Calculated properties

We ran DFT-r2SCAN on AgMgGaSe3 in Cm and found that its high-frequency dielectric constant ε∞ (r2SCAN) is 6.31. When Ba4Nb2O9 in P-3c1 is calculated with DFT-r2SCAN, the high-frequency dielectric constant ε∞ (r2SCAN) is 3.96. When TiGeO4 in Cmmm is calculated with DFT-r2SCAN, the high-frequency dielectric constant ε∞ (r2SCAN) is 5.38. When double perovskite Sr2YSbO6 is calculated with DFT-r2SCAN, the high-frequency dielectric constant ε∞ (r2SCAN) is 3.70. We ran DFT-r2SCAN on BaZn2BeO4 in I-42m and found that its high-frequency dielectric constant ε∞ (r2SCAN) is 4.18. We ran DFT-r2SCAN on Ra3MoO6 in Fm-3m and found that its high-frequency dielectric constant ε∞ (r2SCAN) is 4.45. When alpha-NbO2 in I41/a is calculated with DFT-r2SCAN, the high-frequency dielectric constant ε∞ (r2SCAN) is 9.69. In experiments on it, the electronic permittivity is 7.2 (low-temperature phase (distorted rutile), in the basal plane, 298 K, IR reflectance oscillator fit). We ran DFT-r2SCAN on lithium aluminum telluride in I-42d and found that its high-frequency dielectric constant ε∞ (r2SCAN) is 5.56. When olivine-type beryllium aluminate is calculated with DFT-r2SCAN, the high-frequency dielectric constant ε∞ (r2SCAN) is 2.99. When Li2Ta4O11 in R-3c is calculated with DFT-r2SCAN, the high-frequency dielectric constant ε∞ (r2SCAN) is 4.69. We ran DFT-r2SCAN on Ca2Ge7O16 in P-4b2 and found that its high-frequency dielectric constant ε∞ (r2SCAN) is 3.30. We ran DFT-r2SCAN on Ba3(BO3)P in P63/mmc and found that its high-frequency dielectric constant ε∞ (r2SCAN) is 4.71. We ran DFT-r2SCAN on ditellurium pentoxide in P21 and found that its high-frequency dielectric constant ε∞ (r2SCAN) is 4.27. When Cu2BeGeTe4 in I-4 is calculated with DFT-r2SCAN, the high-frequency dielectric constant ε∞ (r2SCAN) is 14.04. We ran DFT-r2SCAN on ordered MgTe0.75S0.25 in Pmm2 and found that its high-frequency dielectric constant ε∞ (r2SCAN) is 4.77. We ran DFT-r2SCAN on wurtz-stannite Ag2CdGeS4 and found that its high-frequency dielectric constant ε∞ (r2SCAN) is 6.29. When ordered GaSb0.25P0.75 in Amm2 is calculated with DFT-r2SCAN, the high-frequency dielectric constant ε∞ (r2SCAN) is 10.72. When lanthanum dititanate in C2/m is calculated with DFT-r2SCAN, the high-frequency dielectric constant ε∞ (r2SCAN) is 3.86. We ran DFT-r2SCAN on KGe2N3 in Cmc21 and found that its high-frequency dielectric constant ε∞ (r2SCAN) is 4.86. When TiV2O7 in Pa-3 is calculated with DFT-r2SCAN, the high-frequency dielectric constant ε∞ (r2SCAN) is 4.86. We ran DFT-r2SCAN on α'-Sr2SiO4 in Pnma and found that its high-frequency dielectric constant ε∞ (r2SCAN) is 3.10. When CaZrTi2O7 in P-1 is calculated with DFT-r2SCAN, the high-frequency dielectric constant ε∞ (r2SCAN) is 5.19. When Li(C2H3N)(BF4) in P21/c is calculated with DFT-r2SCAN, the high-frequency dielectric constant ε∞ (r2SCAN) is 1.87. We ran DFT-r2SCAN on La2Zr2O5S2 in I4/mmm and found that its high-frequency dielectric constant ε∞ (r2SCAN) is 4.98.